{"compound": "orthorhombic Co3Ag3In2Bi2 intermetallic", "space_group": "Pmm2, orthorhombic", "method": "r²SCAN", "net magnetic moment [μB per atom]": 0.28}